First-principles data

| Crystal | Space group | Case | Method | Result |
|---|---|---|---|---|
| BaCa2O3 | Cmcm, orthorhombic | - | DFT (r2SCAN) | magnetization M 0.0 μ_B/atom |
| MnB4O7 | Pmn21, orthorhombic | double counting: following, bands: pbesol, kelvin: 600 | PBEsol+DMFT at 600 K, paramagnetic | PM-phase electronic gap within DMFT 6.3 eV; largest persistent on-site moment along one axis in the paramagnetic DMFT solution 4.91 μ_B; maximum root-mean-square z component of the instantaneous local moment in DMFT 4.91 μ_B |